Simulation summary

When HfPt2S4Se2 [P-3m1] is calculated with rVV10 (remark: without LO-TO splitting), the ω_max(Γ) is 314 cm⁻¹.
When Co5NiPt3 [#157] is calculated with DFT-r2SCAN, the N(E) within ~0.4 eV of E_F is 0.868 states/eV per atom, the degree of spin polarisation around E_F is -65.36 %, the maximum site-projected spin moment is 2.067 μB and the ΔH_mix relative to Ni2Pt (P-3m1) and Co2Pt (P-3m1) is -6.965 meV/atom.
We ran vdW-DF3-opt1 on NaIBr2 [#194] (remark: without LO-TO splitting) and found that its ω_max(Γ) is 210 cm⁻¹.
When Sr5CaAg4Zn2 [C2/m] (at 8 GPa) is calculated with DFT-PBEsol, the atomic volume is 23.2 A^3/atom.
When CrCdGaF6 [P312] is calculated with DFT-PBEsol, the C44 is 10.21 GPa, the maximum site-projected spin moment is 2.708 μB, the Hill-averaged Poisson ratio is 0.370, the polycrystalline longitudinal sound velocity is 3.423 km/s, the polycrystalline shear wave velocity is 1.554 km/s and the Debye temperature (elastic) is 210.1 K.
When Ca2C3 [#12] is calculated with DFT (LDA), the calculated lowest direct bandgap is 1.176 eV.
When Cs2BaSn2Te4 [#12] is calculated with optB88-vdW, the atomic volume is 43.3 A^3/atom.
We ran DFT-r2SCAN on Cs2TaSI5 [I4mm] and found that its atomic volume is 42.9 A^3/atom.
We ran DFT-HSE06 on Ta2NbN3 [#8] and found that its calculated VBM–CBM gap is 0.00 eV.
When Sn2SiS2Se4 [P3m1] is calculated with HISS, the calculated lowest direct bandgap is 1.627 eV.
When AlBN2 [#115] (at 4 GPa) is calculated with DD-RSH-CAM, the calculated VBM–CBM gap is 4.76 eV.
We ran DFT-PBEsol on Cs2SiCl5Br [#107] (fixed Cs2GeCl5Br cell) and found that its calculated VBM–CBM gap is 2.84 eV.
When CdHg2MgTe4 [#82] is calculated with MACE-MPA-0 (machine-learned potential), the modulus of rigidity (Hill average) is 13.37 GPa, the VRH Young's modulus is 35.59 GPa, the C11 is 45.96 GPa, the C12 is 29.76 GPa, the C13 is 29.66 GPa and the C33 is 44.75 GPa.
We ran DFT-HSE06 on MgZnTe2 [#115] (-2.25% biaxial (001) strain at constant perpendicular cell length) and found that its calculated VBM–CBM gap is 2.80 eV.
When Li4Cu [#139] is calculated with DFT-HSE06, the lowest optical-branch frequency at the BZ center (negative for an imaginary mode) is 77.79 cm⁻¹.
When ZrVAu [#129] (at 2.5 GPa) is calculated with MS2, the calculated VBM–CBM gap is 0.00 eV.
We ran DFT-r2SCAN on YRhBC [#129] and found that its atomic volume is 13.2 A^3/atom.
When Ca6SnO8 [#225] is calculated with rigid-ion Morse (force field), the atomic volume is 14.4 A^3/atom.
We ran DFT-PBEsol on Ga5P3Sb2 [#160] (+0.8% uniaxial strain parallel to [11-20]) and found that its lowest optical-branch frequency at the BZ center (negative for an imaginary mode) is 35.68 cm⁻¹.
We ran DFT (LDA) on WCo5 [#189] and found that its total magnetic moment per atom is 0.55 μ_B/atom.
When AuSnSb [#198] is calculated with OFR2, the formation enthalpy is -0.13 eV/atom.
When FeNiP [#189] is calculated with SevenNet-0 (machine-learned potential) (remark: without LO-TO splitting), the ω_max(Γ) is 397 cm⁻¹.
When BSeF [R3m] is calculated with r2SCAN+D3(BJ), the a-axis lattice constant is 3.273 Å, the density ρ is 3.821 g/cm³ and the average nearest-neighbor distance is 1.600 Å.
We ran CHGNet 0.3.0 (machine-learned potential) on AlBNP [Pmm2] (-2% biaxial strain in the (010) plane) (remark: doubtful: it relaxed to a cell whose proportions differ from the given one's by over 8%) and found that its elastic strain energy is 4.207 meV/atom and its mean in-plane stress (negative in compression) is -2.435 GPa.
When SiZrCN [#160] is calculated with r2SCAN+rVV10, the formation enthalpy is -0.54 eV/atom.
We ran DFT (LDA) on ZrTi3Pd2 [Amm2] and found that its N(E) within ~0.4 eV of E_F is 0.824 states/eV per atom.
When Ag2SnTe3 [#36] is calculated with AM05 (remark: doubtful: it includes the strain energy of another functional's geometry), the formation enthalpy is -0.09 eV/atom.
As measured, unstrained YTaO4 (M' (modified monoclinic), P2/c) has a highest zone-centre phonon of 818 cm⁻¹ (powder, Raman-active modes only, Raman spectroscopy). When M'-YTaO4 [P2/c] (-1.5% biaxial strain in the (010) plane) is calculated with DFT-PBEsol (remark: without LO-TO splitting), the ω_max(Γ) is 815 cm⁻¹.
We ran DFT-PBEsol on Cd2MgSeTe2 [#44] and found that its electron effective mass is 0.09 m0.
When Ti2Au2InGa3 [#69] is calculated with r2SCAN+SOC, the formation enthalpy is -0.38 eV/atom.
When Ba4CuZn [P4/mmm] is calculated with DFT-PBEsol, the lowest optical-branch frequency at the BZ center (negative for an imaginary mode) is 24.05 cm⁻¹.
We ran DFT-PBEsol on Ag3NbS3Se [#160] and found that its atomic volume is 26.5 A^3/atom.